{"formula": "Si3≡Si• dangling bond near the HfO₂/Si(001) interface", "case": "0.7 Å into the Si from interface 2, the lower (001) face of Si against HfO2, total charge 0, reaction: Si• + H2 → Si-H + H", "xc": "r2SCAN", "remark": "one path at one site in one model; the same calculation in HSE06 missed its lab check", "reaction energy ΔE_r with non-interacting reactants and non-interacting products [eV]": 1.23}